{"formula": "gaseous Ti(vinyl)Cl3", "case": "name: trichloro(vinyl)titanium", "xc": "PBE0-D3(BJ)//ωB97X-D3(BJ)", "remark": "not checked against measurements", "vertical ionization energy [eV]": 10.39, "adiabatic ionization energy (the cation is rearranged) [eV]": 8.82, "vertical electron affinity [eV]": 1.92, "adiabatic electron affinity [eV]": 2.38, "anion vertical detachment energy [eV]": 2.78}
{"formula": "gaseous WCl3Br2", "case": "name: dibromotrichlorotungsten", "xc": "B2GP-PLYP-D3(BJ)//ωB97X-D3(BJ)", "remark": "not checked against measurements", "vertical ionization energy [eV]": 8.24, "adiabatic ionization energy [eV]": 8.19, "vertical electron affinity [eV]": 2.98, "adiabatic electron affinity [eV]": 3.33, "anion vertical detachment energy [eV]": 3.47}
{"formula": "gaseous SiClBrI2", "case": "name: bromochlorodiiodosilane", "xc": "CCSD(T)//ωB97X-D3(BJ)", "vertical ionization energy [eV]": 9.68}
{"formula": "gaseous In(NCO)", "case": "name: (isocyanato)indium", "xc": "B2GP-PLYP-D3(BJ)//ωB97X-D3(BJ)", "remark": "not checked against measurements", "vertical ionization energy [eV]": 9.70, "adiabatic ionization energy [eV]": 9.42, "vertical electron affinity [eV]": 0.47, "adiabatic electron affinity [eV]": 0.59, "anion vertical detachment energy [eV]": 0.68}